First-principles data

| Crystal | System | Functional | Remark | Trap energy E$_T$ − E$_V$ for the 0/-1 transition, with respect to the Si$_{0.75}$Ge$_{0.25}$ valence band [eV] |
|---|---|---|---|---|
| Si vacancy with added H near the interface of SiO2 on Si0.75Ge0.25(001) strained to Si | distance from interface 1 into the Si$_{0.75}$Ge$_{0.25}$: 3.5 Å | r²SCAN | one site in one model; a nearby site is lower; the defect moves or rebonds away from this site; the same calculation in HSE06 missed its lab check | 0.17 |